DFT results

r2SCAN+U predicts that B2MoO6Sr in R-3, No. 148 has a ρ_calc of 4.25 g/cc.
r2SCAN+rVV10 predicts that In3Te in P4/mmm, No. 123 has a number of 5s electrons per indium atom in filled states of 1.5, a barycentre of the filled part of the In 5s band referenced to the Fermi energy of -4.33 eV, a number of 5p electrons per indium atom in filled states of 1.5, a number of 5s electrons per tellurium atom in filled states of 1.8, a barycentre of the filled part of the Te 5s band referenced to the Fermi energy of -11.19 eV and a number of 5p electrons per tellurium atom in filled states of 4.2.